Q: What does harmonic transition-state theory on optB88-vdW//rev-vdW-DF2 give for CH3CH(CH3)OH(ads) → CH3CH(CH2)OH(ads) + H(ads) on Me-amd-precovered (2.5 nm⁻²) Ir(111) (1.61 nm² cell, Me-amd: N,N'-dimethylacetamidinate) (remark: the same calculation in rev-vdW-DF2 missed its lab check on clean surfaces' barriers; any barrier to entering the layer is left out; may be too fast, as any rise to the separated fragments isn't counted)?
A: The log10 of the reaction probability per collision from the gas (300 °C, if the layer doesn't block it) is -5.5.

Q: What does harmonic transition-state theory on optB88-vdW//rev-vdW-DF2 give for HCOOH* dissociation to CHOH* + O* on CO/Mo(321) with 9.0 CO species/nm² (1.11 nm² surface supercell) (remark: the same calculation in rev-vdW-DF2 missed its lab check on clean surfaces' barriers; the layer has a lower arrangement that the search missed; the barrier may be too high, as the path starts above the reactants' lowest state; the layer rearranges into a higher form than its reference, and a lower one may exist; the search may have missed a lower arrangement of the layer; any barrier to entering the layer is left out)?
A: The log10 of the reaction probability per collision from the gas (300 °C, if the layer doesn't block it) is 0.0.

Q: What does harmonic transition-state theory on RPBE//rev-vdW-DF2 give for CH3CH(CH3)OH* dissociation to CH3CH(CH3)O* + H* on CH2CHCH2/Rh(111) with 3.0 CH2CHCH2 species/nm² (1.01 nm² surface supercell) (remark: any barrier to entering the layer is left out; may be too fast, as any rise to the separated fragments isn't counted)?
A: The log10 of the reaction probability per collision from the gas (300 °C, if the layer doesn't block it) is -17.0.

Task: estimate the harmonic transition-state theory on rev-vdW-DF2 result for the reaction Si2Cl6* → SiCl2SiCl3* + Cl* on Si-terminated tetragonal MoSi2(112) precovered with 16.9 Si per nm² (1.24 nm² cell) (remark: this method missed its lab check on clean surfaces' barriers; the layer has a lower arrangement that the search missed; the surface itself rearranges; counts from the reactant's rearranged layer; DFT didn't follow the whole path; may be too fast, as any rise to the separated fragments isn't counted).
Answer: log10 of the reaction probability per collision from the gas (300 °C) -1.5

Task: estimate the harmonic transition-state theory on rev-vdW-DF2 result for the reaction Ru(tmm)(CO)3* → Ru(CO)3* + tmm* on Ru(10-15) precovered with 11.8 H per nm² (1.69 nm² cell, tmm: trimethylenemethane) (remark: this method missed its lab check on clean surfaces' barriers; may be too fast, as any rise to the separated fragments isn't counted).
Answer: log10 of the reaction probability per collision from the gas (300 °C, if the layer doesn't block it) 0.0

Task: estimate the harmonic transition-state theory on rev-vdW-DF2 result for the transfer of one chlorine atom from RhCl3* to the surface, leaving RhCl2*, on H-modified RhAl(110) (Al/Rh-terminated, 11.9 preadsorbed H/nm²) (1.01 nm² surface supercell) (remark: this method missed its lab check on clean surfaces' barriers; any barrier to entering the layer is left out; may be too fast, as any rise to the separated fragments isn't counted).
Answer: log10 of the reaction probability per collision from the gas (300 °C, if the layer doesn't block it) 0.0

Task: estimate the harmonic transition-state theory on r²SCAN+rVV10//rev-vdW-DF2 result for transfer of a N(CH3)2 ligand from adsorbed Al(N(CH3)2)2(EtCp) to the Al-terminated NiAl(100) surface, leaving Al(N(CH3)2)(EtCp)* (remark: the same calculation in rev-vdW-DF2 missed its lab check on barriers).
Answer: log10 of the reaction probability per collision from the gas (300 °C) 0.0

Task: estimate the harmonic transition-state theory on RPBE//rev-vdW-DF2 result for the reaction Co(tmeda)Cl2* → CoCl2* + tmeda* on Co/Si-terminated CoSi(100) precovered with 20.5 Co per nm² (1.56 nm² cell, tmeda: tetramethylethylenediamine) (remark: may include the slab's own magnetism; only an estimate, as no saddle converged; may be too fast, as any rise to the separated fragments isn't counted).
Answer: log10 of the reaction probability per collision from the gas (300 °C) 0.0

Task: estimate the harmonic transition-state theory on rev-vdW-DF2 result for the reaction SiHCl3* → SiCl3* + H* on Ru/Si-terminated CsCl-type RuSi(110) precovered with 16.5 Ru per nm² (0.97 nm² cell) (remark: this method missed its lab check on clean surfaces' barriers; the program warned about an electronic state; the saddle is mainly another motion than the bond's breaking; may be too fast, as any rise to the separated fragments isn't counted).
Answer: log10 of the reaction probability per collision from the gas (300 °C) -0.1

Task: estimate the harmonic transition-state theory on rev-vdW-DF2 result for SiHCl3(ads) → SiCl3(ads) + H(ads) on C54 TiSi2(111) (Si termination, CH3CH(CH3)O precoverage 4.4 nm⁻²) (1.36 nm² surface supercell) (remark: this method missed its lab check on clean surfaces' barriers; the layer has a lower arrangement that the search missed; the barrier may be too high, as the path starts above the reactants' lowest state; the surface itself rearranges; counts from the reactant's rearranged layer; the top may be too high, as its layer is in a higher form than the reactant's; the search may have missed a lower arrangement of the layer; the barrier may be too low, as DFT didn't follow the whole path; may be too fast, as any rise to the separated fragments isn't counted).
Answer: log10 of the reaction probability per collision from the gas (300 °C, if the layer doesn't block it) -14.9

Q: What does harmonic transition-state theory on rev-vdW-DF2 give for WCl6* dissociation to WCl5* + Cl* on the (112) face of Si-terminated tetragonal WSi2 carrying 4.8 CH3 per nm² (1.24 nm² surface supercell) (remark: this method missed its lab check on clean surfaces' barriers; the barrier may be too high, as the path starts above the reactants' lowest state; the layer rearranges into a higher form than its reference, and a lower one may exist; any barrier to entering the layer is left out)?
A: The log10 of the reaction probability per collision from the gas (300 °C, if the layer doesn't block it) is -1.7.

Q: What does harmonic transition-state theory on rev-vdW-DF2 give for CH3CHCH2(ads) → CH2CHCH2(ads) + H(ads) on Si-terminated PtSi(011), axes b < a < c, at an Si precoverage of 15.8 nm⁻² (1.58 nm² surface supercell) (remark: this method missed its lab check on clean surfaces' barriers; the barrier may be too high, as the path starts above the reactants' lowest state; the surface itself rearranges; the search may have missed a lower arrangement of the layer)?
A: The log10 of the reaction probability per collision from the gas (300 °C) is -4.8.

Task: estimate the harmonic transition-state theory on optB88-vdW//rev-vdW-DF2 result for SiH3Cl* → SiH3* + Cl* on Si-terminated RhSi(011) (MnP type, b < a < c) with 10.1 F nm⁻² preadsorbed (1.58 nm² surface supercell) (remark: the same calculation in rev-vdW-DF2 missed its lab check on clean surfaces' barriers; the layer has a lower arrangement that the search missed; the barrier may be too high, as the path starts above the reactants' lowest state; the surface itself rearranges; counts from the reactant's rearranged layer; the top may be too high, as its layer is in a higher form than the reactant's; may include a further rebuilding of the surface; a lower path, on which other bonds change too, may exist; DFT didn't follow the whole path).
Answer: log10 of the reaction probability per collision from the gas (300 °C, if the layer doesn't block it) -27.7

Q: What does harmonic transition-state theory on rev-vdW-DF2 give for the reaction Ni(iPr-dad)2* → Ni(CH3CH(CH3)NCHCHNC(CH3)CH3)(iPr-dad)* + H* on Ni/Si-terminated NiSi(111) precovered with 0.6 iPr-dad per nm² (1.54 nm² cell, iPr-dad: 1,4-diisopropyl-1,4-diazabutadiene) (remark: this method missed its lab check on clean surfaces' barriers; any barrier to entering the layer is left out; may be too fast, as any rise to the separated fragments isn't counted)?
A: The log10 of the reaction probability per collision from the gas (300 °C, if the layer doesn't block it) is -4.1.